Q: What does DFT (r2SCAN) give for HfN8TiZr6 (P2/m, No. 10) (-1.5% uniaxial strain along [010])?
A: The lattice parameter a is 5.579 Å, the unit-cell edge length b is 3.159 Å, the lattice parameter c is 10.72 Å, the ρ_calc is 7.909 g/cm³, the average nearest-neighbor distance is 2.247 Å and the shortest bond length from N to its first coordination sphere is 2.200 Å.

Task: estimate the DFT-PBEsol result for GeO6SnZn2 (R3, No. 146).
Answer: lattice parameter a 5.161 Å, lattice parameter c 13.58 Å, ρ_calc 6.649 g/cm³ and average nearest-neighbor distance 1.944 Å

Task: estimate the DFT-PBEsol result for ordered In0.5Sc0.5N (P3m1, No. 156) (-1% uniaxial strain along [1-100]).
Answer: lattice parameter a 3.513 Å, lattice parameter c 5.483 Å, ρ_calc 5.286 g/cm³, average nearest-neighbor distance 2.108 Å, shortest bond length from N to its first coordination sphere 2.093 Å and longest N bond length in the first coordination shell 2.177 Å

Task: estimate the PBE+U result for Co2NiO8P2 (P21/c, No. 14).
Answer: lattice parameter a 5.993 Å, unit-cell edge length b 4.771 Å, lattice parameter c 10.32 Å and conventional-cell β 90.70 deg

Task: estimate the DFT-PBE result for O6Pb2SnTi (P4/mmm, No. 123) (at 15 GPa).
Answer: lattice parameter a 3.952 Å, lattice parameter c 7.860 Å, ρ_calc 9.156 g/cm³ and average nearest-neighbor distance 2.104 Å

Q: What does DFT-PBEsol give for Ga2InN4Y (Pmmm, No. 47) (at 5 GPa)?
A: The lattice parameter a is 3.200 Å, the unit-cell edge length b is 4.551 Å, the lattice parameter c is 6.298 Å, the ρ_calc is 7.227 g/cm³, the average nearest-neighbor distance is 2.235 Å and the shortest bond length from Y to its first coordination sphere is 2.275 Å.

Task: estimate the DFT-PBE result for MoAl2 (I41/amd) (+2% biaxial strain in the (001) plane).
Answer: lattice parameter a 3.977 Å, lattice parameter c 23.52 Å, ρ_calc 5.353 g/cm³, average nearest-neighbor distance 2.648 Å, shortest bond length from Mo to its first coordination sphere 2.646 Å and longest Mo bond length in the first coordination shell 3.069 Å

Q: What does DFT-PBEsol give for ordered Na0.75Li0.25S (P-6m2, No. 187) (-2% uniaxial strain along [0001])?
A: The lattice parameter a is 4.330 Å, the lattice parameter c is 9.966 Å, the ρ_calc is 2.095 g/cm³, the average nearest-neighbor distance is 2.469 Å, the shortest bond length from Li to its first coordination sphere is 2.717 Å and the longest Li bond length in the first coordination shell is 2.717 Å.

Task: estimate the PBE+D3(BJ) result for MoReSe4 (P-6m2, No. 187).
Answer: lattice parameter a 3.254 Å, lattice parameter c 12.63 Å, ρ_calc 8.573 g/cm³, average nearest-neighbor distance 2.525 Å, shortest bond length from Re to its first coordination sphere 2.526 Å and longest Re bond length in the first coordination shell 2.526 Å

Q: What does DFT-PBEsol give for Sr2NbTiO6 (P4/mmm) (+3% biaxial strain in the (001) plane)?
A: The lattice parameter a is 4.078 Å, the lattice parameter c is 7.807 Å, the ρ_calc is 5.270 g/cm³, the average nearest-neighbor distance is 2.140 Å, the shortest bond length from O to its first coordination sphere is 1.935 Å and the longest O bond length in the first coordination shell is 2.039 Å.

Task: estimate the DFT (LDA) result for Ni3Sb2Sn2 (Cm, No. 8) (-1% biaxial strain in the (001) plane).
Answer: lattice parameter a 11.92 Å, unit-cell edge length b 3.952 Å, lattice parameter c 5.257 Å, ρ_calc 9.065 g/cm³, average nearest-neighbor distance 2.533 Å and shortest bond length from Sn to its first coordination sphere 2.483 Å

Experiment gives Si3N4 (P63/m) a = 7.59, c = 2.92 Å (β, powder, X-ray and electron diffraction) and a density of 3170 kg/m³ (β).
Q: What does DFT-PBE give for beta-trisilicon tetranitride?
A: The lattice parameter a is 7.662 Å, the lattice parameter c is 2.926 Å, the ρ_calc is 3.132 g/cm³ and the average nearest-neighbor distance is 1.745 Å.

Q: What does DFT-PBE give for Cd2MgSe3 (P3m1, No. 156) (P3m1 order with 33% unlike pairs)?
A: The lattice parameter a is 4.344 Å, the lattice parameter c is 21.19 Å, the ρ_calc is 4.663 g/cm³ and the average nearest-neighbor distance is 2.641 Å.

Task: estimate the DFT-PBEsol result for Cd2ZnTe3 (Imm2) (+0.75% uniaxial strain along [001]).
Answer: lattice parameter a 4.462 Å, unit-cell edge length b 13.42 Å, lattice parameter c 6.411 Å, ρ_calc 5.823 g/cm³, average nearest-neighbor distance 2.691 Å and shortest bond length from Zn to its first coordination sphere 2.628 Å

In the lab, AlP (F-43m) at ambient pressure shows a density of 2.42 g/cm³.
Q: What does rev-vdW-DF2 give for AlP (P63/mmc) (at 2 GPa, started as P63/mmc)?
A: The lattice parameter a is 3.919 Å, the lattice parameter c is 6.844 Å, the ρ_calc is 2.114 g/cm³, the average nearest-neighbor distance is 2.263 Å and the shortest Al–X distance (X any atom) is 2.263 Å.

Task: estimate the r²SCAN+D3(BJ) result for AlB5N6 (P-62m).
Answer: lattice parameter a 4.513 Å, lattice parameter c 6.441 Å, ρ_calc 2.412 g/cm³, average nearest-neighbor distance 1.483 Å, shortest bond length from B to its first coordination sphere 1.409 Å and longest B bond length in the first coordination shell 1.505 Å